Computed values

## Fe₂O₉S₂ (C2/m)
hybrid DFT (HSE06) results
calculated band gap: 3.90 eV

## Ag2SiS3 (Cc)
hybrid DFT (HSE06) results
calculated band gap: 2.49 eV

## BaTeS₂O₈ (C2/m)
DFT (r2SCAN) results
calculated band gap: 2.62 eV

## TlBaPaS4 (I4mm)
hybrid DFT (HSE06) results
calculated band gap: 2.11 eV

## PdRb₂I₄ (P4/mmm)
hybrid DFT (HSE06) results
calculated band gap: 1.73 eV

## Co₂MnP₂O₈ (P2₁/c)
hybrid DFT (HSE06) results
calculated band gap: 4.51 eV

## wurtzite-derived Mg₂SbN₃
hybrid DFT (HSE06) results
calculated band gap: 2.70 eV

## LaAcAs₂O₈ (I-4m2)
hybrid DFT (HSE06) results
calculated band gap: 5.94 eV

## RbP₇ (Pbcm)
hybrid DFT (HSE06) results
calculated band gap: 1.90 eV

## BiPt₆Mg (P4/mmm)
DFT (r2SCAN) results
calculated band gap: 0.00 eV

## CrBaCsF₆ (Imma)
hybrid DFT (HSE06) results
calculated band gap: 4.69 eV

## C₁₆H₁₆N₂O₂S (P-1)
hybrid DFT (HSE06) results
calculated band gap: 3.20 eV